Calculated properties

Calculations on Ir3B2 (space group P63/mmc) with r2SCAN yield a magnetic moment per atom of 0.00 μB/atom.
Calculations on VNb2C2 (space group Immm) with r2SCAN yield a magnetic moment per atom of 0.00 μB/atom.